Calculated properties

formula, symmetry, theory, result
SrCa₂O₃, No. 164, DFT-PBEsol, elastic constant C13 61.91 GPa; elastic constant C33 200.1 GPa; elastic constant C44 74.91 GPa; Poisson's ratio (Hill average) 0.229; longitudinal speed of sound in a polycrystal 7.031 km/s; transverse speed of sound in a polycrystal 4.171 km/s
K₂MgSnTe₄, No. 121, DFT-PBEsol, elastic constant C13 9.06 GPa; elastic constant C33 51.17 GPa; elastic constant C44 10.06 GPa; Poisson's ratio (Hill average) 0.252; longitudinal speed of sound in a polycrystal 2.740 km/s; transverse speed of sound in a polycrystal 1.577 km/s
ordered Cd₀.₂Zn₀.₈S₀.₄Se₀.₆, No. 160, DFT-PBEsol, elastic constant C13 41.79 GPa; elastic constant C33 120.7 GPa; elastic constant C44 22.61 GPa; Poisson's ratio (Hill average) 0.323; longitudinal speed of sound in a polycrystal 4.481 km/s; transverse speed of sound in a polycrystal 2.290 km/s
IrCo₂Al, No. 123, DFT-PBEsol, elastic constant C13 184.9 GPa; elastic constant C33 314.6 GPa; elastic constant C44 166.3 GPa; Poisson's ratio (Hill average) 0.261; longitudinal speed of sound in a polycrystal 6.035 km/s; transverse speed of sound in a polycrystal 3.431 km/s
Li2OsCl6, R-3, rVV10, elastic constant C13 9.49 GPa; elastic constant C33 30.44 GPa; elastic constant C44 6.77 GPa; largest spin moment on one atom 1.270 μB; Poisson's ratio (Hill average) 0.274